compound, symmetry, system, theory, remark, result
"sphalerite-structure AlN:(Li,Hf) with 8.33 at.% Li and 16.7 at.% Hf relative to all cations", -, "fully relaxed, single Al₃₆Hf₈Li₄N₄₈ SQS", LDA, not checked against measurements, energy above the wurtzite phase 120.9 meV per formula unit
monoclinic HfO2, P21/c, "La on Hf's site next to Lu on Hf's site, charge -1, spin 1/2, about C1 symmetry, nucleus: O with 3 Hf at 2.13 to 2.21 Å and 1 La at 2.43 Å, 4.45 Å from the atom with the most spin", DD-PBE0 on HSE06 geometries, this charge is never the stable one, ¹⁷O isotropic hyperfine coupling constant -3.19 MHz; ¹⁷O anisotropic HFCC A_aniso (A∥ = A_iso + 2A_aniso) -2.11 MHz; ¹⁷O quadrupolar coupling constant CQ 0.95 MHz; spin-up minus spin-down electron count in the atom's Voronoi cell 0.011 electrons
hafnon (hafnium(IV) silicate), -, "Sb_Hf, overall spin moment 1 μB when the defect charge is 0, 0 μB when it is -1", HSE06, one charge is never the lowest (negative U); such values missed their lab check, "E_rel (q = 0, from the q = -1 geometry) 1.12 eV; HR factor, q = 0, starting at the q = -1 geometry 20; effective vibrational quantum ħΩ at charge 0 along the generalized coordinate Q between charge states 0 and -1 50 meV; E_rel (q = -1, from the q = 0 geometry) 1.22 eV; HR factor, q = -1, starting at the q = 0 geometry 22; effective vibrational quantum ħΩ at charge -1 along the generalized coordinate Q between charge states 0 and -1 49 meV"
reaction Si2H6* → 2 SiH3* on Ru(10-15) precovered with 2.4 Me-amd per nm², -, "1.69 nm² cell, Me-amd: N,N'-dimethylacetamidinate", r2SCAN+rVV10//rev-vdW-DF2, not checked against measurements; an adsorbate has partly split; an adsorbed state may be short-lived; it may split as it lands, reaction energy for separately adsorbed reactants and products -0.59 eV
AsGaIn≡As• defect near the interface of Al₂O₃ on As-ended In₀.₅Ga₀.₅As(001), -, "1.4 Å into the In0.5Ga0.5As from interface 2, the lower As-terminated (001) face of In0.5Ga0.5As against Al2O3, total charge 0, reaction: among the atoms of As-H + HCl, a step that breaks As-H, As-H and Ga-As and forms As-As and H-H", r2SCAN+rVV10, one path at one site in one model; not checked against measurements, ΔE = E_final − E_initial 0.97 eV
polar orthorhombic (Pca21) Hf0.5Zr0.5O2 with Al on 9.38% of the cation sites and V on 9.38% of the cation sites, -, "stress-free, one quasi-random Hf13Zr13Al3V3O64 cell", r2SCAN+rVV10, -, density 7.487 g/cm^3; effective polar optical phonon frequency 222 cm⁻¹
amorphous In-Ga oxide (In:Ga = 1:5), -, "Ga atom (bonded to 4 O; 3.87 Å from the defect) at interstitial H (charge -1; as H on metal; nearest metals Ga at 1.6 Å, Ga at 1.9 Å, Ga at 2.6 Å, Ga at 2.9 Å and Ga at 3.0 Å)", LAK on r2SCAN geometries, such values missed their lab check; a learned potential made the glass; usually not the lowest form at this charge, NQCC C_Q for Ga-71 -11.0 MHz
H₁₂Si₁₀₈ model of a-Si:H with 10% H, -, "reaction Si-Si + H2S → Si-SH + H-Si of one molecule with one Si-Si bond, at one 2.41 Å bond picked as typical, with the attacked Si bonded to 4 Si, and the leaving Si to 4 Si at angles of 90°, 107° and 118° to the bond, at the transition state", r2SCAN+rVV10, a learned potential made the glass, imag. freq. (rest of host fixed) 664 cm⁻¹; Si···Si separation between the attacked centre and the departing atom 2.92 Å; distance between the attacked Si and the S of the molecule 2.29 Å; d(S_molecule–H_transferred) 1.51 Å; interatomic distance between the departing Si and the migrating H 1.91 Å